Calculated properties

Formula; Symmetry; System; Functional; Remark; Result
In3Ga5P8; Fmm2; Zn substituting for Ga (site 1 of 4), 1 in 10; DFT-HSE06; -; "calculated widest band gap in the vicinity of the Fermi level 1.879 eV; calculated E_LUMO − E_HOMO 0.000 eV"
Ti3Pt2NiSi3; P3m1; neutral Pt vacancy (site 2 of 2), 36-atom cell; TASK; -; "calculated widest band gap in the vicinity of the Fermi level 0.716 eV; calculated E_LUMO − E_HOMO 0.716 eV"
Ga6N3P2As; No. 21; substitutional Se impurity at the P site, substituted fraction x = 1/4; DFT-HSE06; -; "calculated widest band gap in the vicinity of the Fermi level 1.167 eV; calculated E_LUMO − E_HOMO 0.000 eV"
Ga8TeSe3S4; Pm; neutral Te-on-Se antisite (site 2 of 3), 32-atom cell; DD-r2SCANH; -; "calculated widest band gap in the vicinity of the Fermi level 2.201 eV; calculated E_LUMO − E_HOMO 2.201 eV"
Ga5N2As3; No. 5; neutral N-site vacancy, 30 atoms/cell; DFT-r2SCAN; -; "calculated widest band gap in the vicinity of the Fermi level 0.230 eV; calculated E_LUMO − E_HOMO 0.000 eV"
Mg2SrH6; No. 123; neutral H-site vacancy (site 3 of 3), 72 atoms/cell; GW (G0W0@r2SCAN); doubtful; calculated widest band gap in the vicinity of the Fermi level 2.284 eV
Co5Ta4Sb5; No. 82; -; DFT-r2SCAN; -; "calculated widest band gap in the vicinity of the Fermi level 1.235 eV; calculated E_LUMO − E_HOMO 1.235 eV"
Al2Ga6As7Sb; No. 25; neutral As-site vacancy (site 2 of 4), 32 atoms/cell; DFT-HSE06; -; "calculated widest band gap in the vicinity of the Fermi level 0.609 eV; calculated E_LUMO − E_HOMO 0.000 eV"